Relaxed structures from a DFT study of the reaction O-H* + NbCl5 → O-NbCl4* + HCl (first ligand exchange) on hydroxylated monoclinic HfO2(-111), with 2.3 terminal OH and 2.3 bridging OH per nm²

They can include metastable forms, forms that only their symmetry keeps from distorting, and reference structures, such as a clean host or a free molecule. Many lattices were held, and may come from another functional. Learned potentials proposed many of the starting structures, and made any amorphous part.

A slab (5 Cl, 12 H, 36 Hf, 1 Nb and 78 O atoms), relaxed in r2SCAN+rVV10 with the first 45 atoms held:
132
Lattice="11.8704 0 0 -4.9449 11.0328 0 0 0 27.5" pbc="T T F"
H 5.751 0.775 6.004
H 0.148 4.439 6
H 6.411 8.122 6.001
O 6.536 0.742 6.556
O 0.933 4.409 6.553
O 7.196 8.091 6.554
H 7.313 2.317 6.789
H 1.708 5.995 6.787
H -3.897 9.674 6.787
O 7.827 3.063 7.194
O 2.221 6.74 7.193
O -3.384 10.418 7.194
O 10.59 0.437 7.717
O 4.985 4.115 7.717
O -0.62 7.793 7.717
O 4.18 0.523 7.891
O -1.425 4.201 7.891
O 4.84 7.878 7.891
O 1.743 1.992 8.309
Hf 9.5 2.307 8.263
O 8.008 5.67 8.308
Hf 3.895 5.984 8.263
O 2.403 9.348 8.307
Hf -1.71 9.662 8.263
Hf 6.26 0.164 8.485
O 8.253 0.694 8.528
Hf 3.756 2.563 8.468
Hf 0.655 3.841 8.484
O 2.648 4.372 8.528
Hf -1.849 6.241 8.467
Hf 6.92 7.519 8.484
O -2.957 8.05 8.527
Hf 4.416 9.918 8.467
Hf 0.508 0.409 8.787
Hf 6.774 4.087 8.787
Hf 1.168 7.764 8.787
O 5.817 2.116 9.188
O 0.213 5.793 9.187
O 6.478 9.47 9.187
O -0.556 2.245 9.378
O 5.71 5.923 9.378
O 0.104 9.6 9.378
O 8.502 3.201 9.728
O 2.897 6.879 9.728
O -2.708 10.556 9.728
O 3.699 2.765 10.428
O -1.907 6.453 10.44
O 4.363 10.118 10.435
O 6.607 0.144 10.782
O 1.003 3.827 10.778
O 7.284 7.514 10.801
O 0.21 0.289 10.942
O 6.475 3.983 10.936
O 0.86 7.661 10.943
Hf 5.494 1.98 11.286
Hf -0.119 5.658 11.299
Hf 6.15 9.334 11.291
Hf -0.269 2.275 11.535
Hf 5.998 5.965 11.542
O 4.219 0.417 11.606
O -1.382 4.082 11.602
O 4.885 7.772 11.604
Hf 0.387 9.64 11.58
O 9.626 1.67 11.665
Hf 8.512 3.483 11.748
O 4.023 5.374 11.675
Hf 2.899 7.183 11.749
O -1.592 9.035 11.706
Hf -2.687 10.855 11.75
Hf 8.355 0.114 11.981
Hf 2.754 3.811 11.96
Hf -2.83 7.452 12.014
O 1.776 1.796 12.341
O 8.033 5.469 12.359
O 2.419 9.158 12.354
O 7.232 1.939 12.486
O 1.63 5.641 12.487
O -3.973 9.305 12.539
O 4.554 3.03 12.814
O 5.205 10.34 12.85
O -1.072 6.637 12.867
O -0.282 2.52 13.561
O 6.001 6.259 13.579
O 0.371 9.935 13.606
O 8.802 3.478 13.887
O 3.201 7.208 13.909
O 2.419 3.694 14.034
O -2.387 10.894 13.954
O -3.152 7.332 14.14
O 3.092 11.023 14.077
Hf 1.472 1.708 14.49
Hf 7.739 5.337 14.488
Hf 2.088 9.045 14.5
O 5.601 1.443 14.725
O -0.006 5.022 14.731
Hf -3.655 9.323 14.721
Hf 7.597 1.927 14.798
Hf 4.497 3.28 14.769
Hf 1.989 5.609 14.79
O 6.272 8.769 14.81
Hf 5.131 10.572 14.813
Hf -1.102 6.749 14.878
O 0.234 0.104 14.959
Hf -1.269 3.411 15.045
O 6.516 3.775 14.961
Hf 4.988 7.161 15.035
O 0.892 7.424 14.977
Hf -0.585 10.974 15.132
O -1.471 8.924 15.293
O 9.666 1.55 15.415
O 4.051 5.277 15.388
O 3.274 1.786 15.492
O 9.502 5.206 15.54
O 3.916 9.013 15.55
O 0.431 2.697 16.079
O 6.654 6.323 16.064
O 1.126 10.09 16.059
H -1.366 8.783 16.259
H 0.942 3.457 16.485
H 1.622 10.788 16.555
O 7.301 1.389 16.727
O 1.698 4.964 16.69
O -3.647 8.944 16.766
H 7.031 6.545 16.929
H 8.048 1.388 17.333
H 2.432 4.951 17.311
Cl -1.28 7.215 17.625
Cl -1.472 10.78 17.64
Nb -3.112 8.915 18.498
Cl 7.504 7.074 19.15
Cl -4.566 10.519 19.246
Cl -1.704 8.975 20.366

A slab (5 Cl, 12 H, 36 Hf, 1 Nb and 78 O atoms), relaxed in r2SCAN+rVV10 with the first 45 atoms held:
132
Lattice="11.8704 0 0 -4.9449 11.0328 0 0 0 27.5" pbc="T T F"
H 5.751 0.775 6.004
H 0.148 4.439 6
H 6.411 8.122 6.001
O 6.536 0.742 6.556
O 0.933 4.409 6.553
O 7.196 8.091 6.554
H 7.313 2.317 6.789
H 1.708 5.995 6.787
H -3.897 9.674 6.787
O 7.827 3.063 7.194
O 2.221 6.74 7.193
O -3.384 10.418 7.194
O 10.59 0.437 7.717
O 4.985 4.115 7.717
O -0.62 7.793 7.717
O 4.18 0.523 7.891
O -1.425 4.201 7.891
O 4.84 7.878 7.891
O 1.743 1.992 8.309
Hf 9.5 2.307 8.263
O 8.008 5.67 8.308
Hf 3.895 5.984 8.263
O 2.403 9.348 8.307
Hf -1.71 9.662 8.263
Hf 6.26 0.164 8.485
O 8.253 0.694 8.528
Hf 3.756 2.563 8.468
Hf 0.655 3.841 8.484
O 2.648 4.372 8.528
Hf -1.849 6.241 8.467
Hf 6.92 7.519 8.484
O -2.957 8.05 8.527
Hf 4.416 9.918 8.467
Hf 0.508 0.409 8.787
Hf 6.774 4.087 8.787
Hf 1.168 7.764 8.787
O 5.817 2.115 9.188
O 0.213 5.793 9.187
O 6.478 9.47 9.187
O -0.555 2.245 9.378
O 5.71 5.923 9.378
O 0.105 9.6 9.378
O 8.502 3.201 9.728
O 2.897 6.879 9.728
O -2.708 10.556 9.728
O 3.7 2.778 10.431
O -1.908 6.446 10.438
O 4.365 10.11 10.438
O 6.609 0.146 10.778
O 1.004 3.834 10.784
O 7.28 7.521 10.808
O 0.209 0.284 10.944
O 6.469 3.984 10.94
O 0.861 7.654 10.937
Hf 5.489 1.986 11.29
Hf -0.122 5.664 11.311
Hf 6.151 9.331 11.295
Hf -0.266 2.281 11.539
Hf 0.385 9.634 11.536
O 4.216 0.417 11.589
O -1.38 4.083 11.617
Hf 5.995 5.969 11.575
O 4.882 7.772 11.616
O 9.628 1.67 11.66
Hf 8.511 3.48 11.741
O 4.026 5.369 11.694
O -1.6 9.042 11.681
Hf -2.696 10.864 11.743
Hf 2.905 7.173 11.753
Hf 8.357 0.118 11.976
Hf 2.752 3.8 11.981
Hf -2.822 7.452 12.009
O 1.763 1.807 12.331
O 8.04 5.465 12.342
O 2.417 9.153 12.343
O 7.232 1.949 12.48
O 1.638 5.633 12.502
O -3.976 9.298 12.575
O 4.537 3.003 12.836
O -1.068 6.666 12.863
O 5.222 10.346 12.857
O -0.291 2.503 13.573
O 6.021 6.265 13.615
O 0.36 9.918 13.558
O 8.797 3.493 13.889
O 3.207 7.221 13.934
O -2.428 10.916 13.886
O 8.019 0.008 14.048
O 2.401 3.646 14.069
O -3.182 7.315 14.129
Hf 7.743 5.317 14.449
Hf 1.463 1.698 14.502
Hf 2.096 9.057 14.48
O 5.587 1.395 14.721
O -0.017 5.062 14.744
Hf -3.621 9.297 14.712
Hf 7.578 1.918 14.796
Hf 4.483 3.218 14.803
Hf 1.976 5.605 14.791
Hf 5.15 10.591 14.817
Hf -1.128 6.871 14.904
O 0.894 7.46 14.937
O 6.281 8.738 14.897
O 0.265 0.074 15.039
Hf -1.265 3.458 15.036
O 6.506 3.76 14.967
Hf -0.625 10.855 15.023
Hf 4.942 7.179 15.103
O 4.066 5.224 15.307
O 9.656 1.564 15.409
O -1.632 8.995 15.373
O 9.504 5.265 15.529
O 3.89 9.096 15.478
O 3.255 1.664 15.564
O 0.417 2.715 16.087
O 1.029 10.062 16.089
O 6.735 6.237 16.156
H 0.942 3.461 16.493
H 1.553 10.807 16.499
O 7.281 1.303 16.71
O 1.748 4.98 16.701
O -0.801 6.969 17.13
H 8.039 1.285 17.302
H 2.525 4.98 17.27
H -0.673 7.882 17.421
Cl 8.024 8.531 17.405
H -1.495 6.574 17.692
Cl 4.554 7.347 17.673
Nb 6.818 6.329 18.009
Cl 5.742 4.316 18.393
Cl 8.852 5.31 18.561
Cl 6.593 7.323 20.108

A slab (4 Cl, 11 H, 36 Hf, 1 Nb and 78 O atoms), relaxed in r2SCAN+rVV10 with the first 45 atoms held:
130
Lattice="11.8704 0 0 -4.9449 11.0328 0 0 0 27.5" pbc="T T F"
H 5.751 0.775 6.004
H 0.148 4.439 6
H 6.411 8.122 6.001
O 6.536 0.742 6.556
O 0.933 4.409 6.553
O 7.196 8.091 6.554
H 7.313 2.317 6.789
H 1.708 5.995 6.787
H -3.897 9.674 6.787
O 7.827 3.063 7.194
O 2.221 6.74 7.193
O -3.384 10.418 7.194
O 10.59 0.437 7.717
O 4.985 4.115 7.717
O -0.62 7.793 7.717
O 4.18 0.523 7.891
O -1.425 4.201 7.891
O 4.84 7.878 7.891
O 1.743 1.992 8.309
Hf 9.5 2.307 8.263
O 8.008 5.67 8.308
Hf 3.895 5.984 8.263
O 2.403 9.348 8.307
Hf -1.71 9.662 8.263
Hf 6.26 0.164 8.485
O 8.253 0.694 8.528
Hf 3.756 2.563 8.468
Hf 0.655 3.841 8.484
O 2.648 4.372 8.528
Hf -1.849 6.241 8.467
Hf 6.92 7.519 8.484
O -2.957 8.05 8.527
Hf 4.416 9.918 8.467
Hf 0.508 0.409 8.787
Hf 6.774 4.087 8.787
Hf 1.168 7.764 8.787
O 5.817 2.115 9.188
O 0.213 5.793 9.187
O 6.478 9.47 9.187
O -0.555 2.245 9.378
O 5.71 5.923 9.378
O 0.105 9.6 9.378
O 8.502 3.201 9.728
O 2.897 6.879 9.728
O -2.708 10.556 9.728
O 3.708 2.773 10.437
O -1.893 6.473 10.431
O 4.361 10.135 10.431
O 6.614 0.168 10.802
O 1.015 3.815 10.793
O 7.284 7.53 10.782
O 6.469 3.973 10.946
O 0.857 7.66 10.942
O 0.207 0.299 10.95
Hf 5.496 1.985 11.289
Hf -0.109 5.655 11.293
Hf 6.152 9.334 11.275
O -1.386 4.087 11.532
Hf 5.996 5.974 11.529
O 4.221 0.414 11.581
Hf -0.282 2.288 11.589
O 4.873 7.765 11.553
Hf 0.386 9.648 11.581
O 9.617 1.674 11.693
Hf 8.523 3.51 11.731
O 4.032 5.348 11.709
Hf 2.898 7.167 11.748
O -1.577 9.042 11.716
Hf -2.689 10.859 11.757
Hf 8.356 0.112 11.995
Hf 2.748 3.794 11.987
Hf -2.832 7.47 11.985
O 8.04 5.502 12.305
O 2.406 9.154 12.332
O 1.765 1.786 12.369
O 1.626 5.627 12.489
O -3.976 9.324 12.529
O 7.241 1.96 12.558
O 5.17 10.281 12.831
O 4.526 2.917 12.859
O -1.074 6.617 12.86
O 6.043 6.338 13.541
O -0.283 2.624 13.607
O 0.371 9.987 13.638
O 8.887 3.583 13.819
O 3.224 7.205 13.89
O -2.334 10.853 13.969
O 2.407 3.69 14.07
O -3.129 7.396 14.09
O 3.046 11.002 14.092
Hf 7.766 5.392 14.432
Hf 1.438 1.724 14.487
Hf 2.147 9.033 14.465
Hf 7.703 2.026 14.729
O 6.519 3.808 14.736
Hf -3.638 9.344 14.724
Hf 4.515 3.269 14.797
Hf 1.99 5.606 14.809
O 0.904 7.441 14.838
O 6.306 8.734 14.838
Hf 5.141 10.514 14.781
O 0.23 0.108 14.863
O -0.028 5.051 14.895
Hf -1.073 6.836 14.852
Hf 5.002 7.138 15.034
O 5.742 1.464 15.14
O 9.716 1.439 15.155
Hf -1.38 3.458 15.192
Hf -0.543 10.961 15.186
O 4.101 5.235 15.298
O 3.275 1.741 15.463
O -2.375 5.389 15.543
O 3.929 8.963 15.557
O -1.698 8.874 15.695
O 6.646 6.258 16.041
O 0.401 2.66 16.134
O 1.138 9.931 16.076
O 8.602 3.046 16.423
H 0.947 3.324 16.594
O 1.942 5.286 16.775
H 8.183 3.788 16.876
H 7.113 6.536 16.852
O -3.845 9.327 16.882
H 1.028 9.446 16.903
H 1.187 5.551 17.311
Cl -0.357 7.318 17.674
Nb -2.374 8.774 17.711
Cl -1.084 10.933 17.715
Cl 8.467 6.731 18.381
Cl -2.592 9.461 19.915

A slab (4 Cl, 11 H, 36 Hf, 1 Nb and 78 O atoms), relaxed in r2SCAN+rVV10 with the first 45 atoms held:
130
Lattice="11.8704 0 0 -4.9449 11.0328 0 0 0 27.5" pbc="T T F"
H 5.751 0.775 6.004
H 0.148 4.439 6
H 6.411 8.122 6.001
O 6.536 0.742 6.556
O 0.933 4.409 6.553
O 7.196 8.091 6.554
H 7.313 2.317 6.789
H 1.708 5.995 6.787
H -3.897 9.674 6.787
O 7.827 3.063 7.194
O 2.221 6.74 7.193
O -3.384 10.418 7.194
O 10.59 0.437 7.717
O 4.985 4.115 7.717
O -0.62 7.793 7.717
O 4.18 0.523 7.891
O -1.425 4.201 7.891
O 4.84 7.878 7.891
O 1.743 1.992 8.309
Hf 9.5 2.307 8.263
O 8.008 5.67 8.308
Hf 3.895 5.984 8.263
O 2.403 9.348 8.307
Hf -1.71 9.662 8.263
Hf 6.26 0.164 8.485
O 8.253 0.694 8.528
Hf 3.756 2.563 8.468
Hf 0.655 3.841 8.484
O 2.648 4.372 8.528
Hf -1.849 6.241 8.467
Hf 6.92 7.519 8.484
O -2.957 8.05 8.527
Hf 4.416 9.918 8.467
Hf 0.508 0.409 8.787
Hf 6.774 4.087 8.787
Hf 1.168 7.764 8.787
O 5.817 2.115 9.188
O 0.213 5.793 9.187
O 6.478 9.47 9.187
O -0.555 2.245 9.378
O 5.71 5.923 9.378
O 0.105 9.6 9.378
O 8.502 3.201 9.728
O 2.897 6.879 9.728
O -2.708 10.556 9.728
O 3.696 2.753 10.429
O -1.907 6.453 10.44
O 4.363 10.123 10.432
O 6.601 0.143 10.786
O 1.005 3.823 10.78
O 7.284 7.516 10.799
O 0.209 0.29 10.942
O 6.475 3.982 10.936
O 0.86 7.659 10.941
Hf 5.494 1.977 11.288
Hf -0.122 5.661 11.303
Hf 6.152 9.334 11.291
Hf -0.267 2.277 11.537
Hf 5.999 5.966 11.536
O 4.225 0.41 11.635
O -1.384 4.085 11.594
O 4.882 7.772 11.592
Hf 0.38 9.633 11.584
O 9.629 1.675 11.674
Hf 8.514 3.489 11.748
O 4.024 5.37 11.669
Hf 2.9 7.18 11.744
O -1.598 9.031 11.678
Hf -2.69 10.845 11.754
Hf 8.356 0.119 11.973
Hf 2.756 3.808 11.958
Hf -2.832 7.457 12.013
O 2.411 9.165 12.345
O 1.777 1.781 12.351
O 8.039 5.474 12.355
O 7.234 1.945 12.488
O 1.633 5.637 12.484
O -3.977 9.311 12.543
O 4.555 3.023 12.815
O 5.194 10.332 12.843
O -1.067 6.65 12.872
O -0.273 2.565 13.556
O 6.012 6.269 13.565
O 0.305 9.831 13.636
O 8.807 3.498 13.898
O 3.221 7.202 13.892
O 2.42 3.688 14.029
O -2.368 10.845 13.975
O -3.143 7.362 14.131
O 3.085 11.022 14.066
Hf 1.469 1.708 14.485
Hf 7.74 5.344 14.483
Hf 2.114 9.033 14.478
O 5.591 1.406 14.732
Hf 7.598 1.925 14.798
Hf 4.493 3.261 14.769
O -0.006 5.049 14.759
Hf 1.994 5.605 14.776
O 6.271 8.772 14.813
Hf -3.658 9.33 14.75
Hf 5.129 10.575 14.804
O 0.218 0.124 14.896
O 6.514 3.764 14.943
Hf -1.086 6.814 14.891
O 0.913 7.428 14.911
Hf -1.264 3.445 15.041
Hf 4.996 7.159 15.028
Hf -0.575 10.925 15.15
O 9.665 1.559 15.398
O 4.06 5.264 15.369
O 3.263 1.762 15.483
O 9.507 5.271 15.548
O 3.923 9.007 15.546
O -1.687 8.85 15.674
O 6.646 6.318 16.036
O 1.174 10.056 16.036
O 0.428 2.7 16.075
H 0.949 3.453 16.479
H 1.656 10.75 16.547
O 7.307 1.394 16.728
O 1.739 4.948 16.681
H 7.078 6.509 16.895
O -3.821 9.3 16.883
H 8.059 1.409 17.326
H 2.505 4.916 17.26
Cl -0.53 7.081 17.579
Nb -2.337 8.726 17.703
Cl -1.127 10.926 17.668
Cl 8.311 6.797 18.461
Cl -2.359 9.354 19.94

A slab (4 Cl, 11 H, 36 Hf, 1 Nb and 78 O atoms), relaxed in r2SCAN+rVV10 with the first 45 atoms held:
130
Lattice="11.8704 0 0 -4.9449 11.0328 0 0 0 27.5" pbc="T T F"
H 5.751 0.775 6.004
H 0.148 4.439 6
H 6.411 8.122 6.001
O 6.536 0.742 6.556
O 0.933 4.409 6.553
O 7.196 8.091 6.554
H 7.313 2.317 6.789
H 1.708 5.995 6.787
H -3.897 9.674 6.787
O 7.827 3.063 7.194
O 2.221 6.74 7.193
O -3.384 10.418 7.194
O 10.59 0.437 7.717
O 4.985 4.115 7.717
O -0.62 7.793 7.717
O 4.18 0.523 7.891
O -1.425 4.201 7.891
O 4.84 7.878 7.891
O 1.743 1.992 8.309
Hf 9.5 2.307 8.263
O 8.008 5.67 8.308
Hf 3.895 5.984 8.263
O 2.403 9.348 8.307
Hf -1.71 9.662 8.263
Hf 6.26 0.164 8.485
O 8.253 0.694 8.528
Hf 3.756 2.563 8.468
Hf 0.655 3.841 8.484
O 2.648 4.372 8.528
Hf -1.849 6.241 8.467
Hf 6.92 7.519 8.484
O -2.957 8.05 8.527
Hf 4.416 9.918 8.467
Hf 0.508 0.409 8.787
Hf 6.774 4.087 8.787
Hf 1.168 7.764 8.787
O 5.817 2.115 9.188
O 0.213 5.793 9.187
O 6.478 9.47 9.187
O -0.555 2.245 9.378
O 5.71 5.923 9.378
O 0.105 9.6 9.378
O 8.502 3.201 9.728
O 2.897 6.879 9.728
O -2.708 10.556 9.728
O 3.696 2.758 10.431
O -1.905 6.452 10.439
O 4.364 10.125 10.432
O 6.601 0.146 10.786
O 1.008 3.822 10.781
O 7.284 7.517 10.797
O 0.21 0.29 10.942
O 6.474 3.982 10.937
O 0.86 7.659 10.941
Hf 5.492 1.979 11.288
Hf -0.118 5.659 11.301
Hf 6.151 9.334 11.29
Hf -0.266 2.277 11.537
Hf 5.999 5.967 11.537
O 4.224 0.41 11.632
O -1.382 4.084 11.593
O 4.88 7.772 11.584
Hf 0.381 9.634 11.583
O 9.631 1.675 11.675
Hf 8.515 3.489 11.747
O 4.025 5.371 11.678
Hf 2.899 7.181 11.746
O -1.597 9.029 11.677
Hf -2.688 10.842 11.752
Hf 8.356 0.12 11.972
Hf 2.755 3.81 11.969
Hf -2.833 7.454 12.009
O 1.78 1.779 12.35
O 2.41 9.169 12.342
O 8.042 5.472 12.352
O 7.236 1.947 12.488
O 1.632 5.637 12.483
O -3.977 9.311 12.543
O 4.548 3.017 12.819
O 5.193 10.33 12.843
O -1.067 6.643 12.871
O -0.268 2.567 13.559
O 6.032 6.296 13.559
O 0.304 9.83 13.636
O 8.817 3.5 13.896
O 3.219 7.217 13.894
O 2.405 3.682 14.047
O -2.365 10.839 13.972
O -3.139 7.364 14.126
O 3.09 11.024 14.066
Hf 1.48 1.701 14.476
Hf 7.742 5.347 14.481
Hf 2.117 9.035 14.478
O 5.6 1.4 14.735
Hf -3.661 9.33 14.742
Hf 7.604 1.926 14.799
Hf 4.496 3.257 14.773
O -0.005 5.051 14.783
Hf 2.011 5.612 14.793
O 6.272 8.774 14.814
Hf 5.13 10.576 14.804
O 0.219 0.127 14.889
O 6.523 3.761 14.933
Hf -1.084 6.816 14.882
O 0.909 7.431 14.9
Hf -1.263 3.448 15.036
Hf 4.996 7.158 15.027
Hf -0.568 10.926 15.152
O 4.09 5.248 15.287
O 9.673 1.564 15.402
O 3.265 1.749 15.483
O -2.363 5.275 15.549
O 3.927 9.011 15.546
O -1.703 8.843 15.688
O 6.646 6.316 16.033
O 1.177 10.054 16.037
O 0.444 2.697 16.084
H 0.997 3.397 16.5
H 1.66 10.746 16.549
O 7.314 1.388 16.727
O 1.887 5.152 16.736
H 7.068 6.492 16.899
O -3.84 9.325 16.886
H 8.063 1.404 17.328
H 1.175 5.467 17.302
Cl -0.492 7.124 17.606
Nb -2.363 8.748 17.701
Cl -1.11 10.919 17.676
Cl 8.343 6.786 18.437
Cl -2.444 9.402 19.928

A slab (4 Cl, 11 H, 36 Hf, 1 Nb and 78 O atoms), relaxed in r2SCAN+rVV10 with the first 45 atoms held:
130
Lattice="11.8704 0 0 -4.9449 11.0328 0 0 0 27.5" pbc="T T F"
H 5.751 0.775 6.004
H 0.148 4.439 6
H 6.411 8.122 6.001
O 6.536 0.742 6.556
O 0.933 4.409 6.553
O 7.196 8.091 6.554
H 7.313 2.317 6.789
H 1.708 5.995 6.787
H -3.897 9.674 6.787
O 7.827 3.063 7.194
O 2.221 6.74 7.193
O -3.384 10.418 7.194
O 10.59 0.437 7.717
O 4.985 4.115 7.717
O -0.62 7.793 7.717
O 4.18 0.523 7.891
O -1.425 4.201 7.891
O 4.84 7.878 7.891
O 1.743 1.992 8.309
Hf 9.5 2.307 8.263
O 8.008 5.67 8.308
Hf 3.895 5.984 8.263
O 2.403 9.348 8.307
Hf -1.71 9.662 8.263
Hf 6.26 0.164 8.485
O 8.253 0.694 8.528
Hf 3.756 2.563 8.468
Hf 0.655 3.841 8.484
O 2.648 4.372 8.528
Hf -1.849 6.241 8.467
Hf 6.92 7.519 8.484
O -2.957 8.05 8.527
Hf 4.416 9.918 8.467
Hf 0.508 0.409 8.787
Hf 6.774 4.087 8.787
Hf 1.168 7.764 8.787
O 5.817 2.116 9.188
O 0.213 5.793 9.187
O 6.478 9.47 9.187
O -0.556 2.245 9.378
O 5.71 5.923 9.378
O 0.104 9.6 9.378
O 8.502 3.201 9.728
O 2.897 6.879 9.728
O -2.708 10.556 9.728
O 3.705 2.769 10.44
O -1.905 6.461 10.433
O 4.366 10.11 10.432
O 6.612 0.169 10.792
O 1.006 3.825 10.791
O 7.279 7.514 10.787
O 0.201 0.296 10.938
O 6.471 3.969 10.941
O 0.861 7.66 10.944
Hf 5.476 1.982 11.284
Hf -0.121 5.677 11.31
Hf 6.167 9.325 11.292
Hf -0.277 2.281 11.545
Hf 6.001 5.964 11.545
O 4.213 0.419 11.585
O -1.384 4.09 11.577
O 4.887 7.765 11.602
Hf 0.384 9.649 11.58
O 9.6 1.684 11.668
Hf 8.524 3.526 11.729
O 4.03 5.341 11.68
Hf 2.91 7.156 11.745
O -1.574 9.052 11.718
Hf -2.702 10.859 11.759
Hf 8.374 0.095 11.957
Hf 2.748 3.791 11.987
Hf -2.831 7.469 12.009
O 1.742 1.807 12.345
O 8.022 5.487 12.331
O 2.432 9.14 12.324
O 7.224 1.954 12.538
O 1.639 5.623 12.489
O -3.964 9.311 12.511
O 5.21 10.357 12.838
O 4.563 2.945 12.89
O -1.086 6.65 12.861
O -0.345 2.507 13.583
O 5.975 6.218 13.575
O 0.458 10.049 13.606
O 8.815 3.551 13.855
O 3.223 7.195 13.9
O -2.419 10.944 13.94
O 2.408 3.673 14.053
O -3.213 7.314 14.095
O 3.085 11.011 14.054
Hf 2.139 9.011 14.442
Hf 1.437 1.709 14.499
Hf 7.736 5.385 14.498
Hf 7.595 1.959 14.599
O -0.03 5.049 14.732
O 6.242 8.76 14.738
Hf 4.499 3.246 14.848
Hf 1.967 5.593 14.784
O 0.904 7.426 14.816
Hf -3.621 9.298 14.784
Hf 5.14 10.566 14.804
Hf -1.134 6.897 14.892
O 0.21 0.109 15.001
O 6.537 3.766 14.989
Hf 5.004 7.156 15.048
O 5.71 1.397 15.124
Hf -1.284 3.493 15.064
Hf -0.652 10.862 15.136
O -1.543 8.942 15.159
O 4.061 5.237 15.391
O 9.456 1.606 15.472
O 3.256 1.731 15.495
O 3.918 9.035 15.516
O 9.496 5.292 15.57
O 0.376 2.703 16.089
O 6.684 6.398 16.088
O 1.05 9.765 16.157
H 0.905 3.458 16.496
H 7.219 7.139 16.492
O 1.684 4.892 16.667
O -3.829 8.661 16.685
H 2.398 4.943 17.309
H -3.056 8.622 17.261
Cl -0.648 7.28 17.52
Cl -1.148 10.741 17.681
Cl 2.645 7.675 18.026
Nb 0.935 9.259 17.96
O 1.992 10.715 18.524
H 2.099 10.928 19.459
Cl 0.146 9.058 20.174
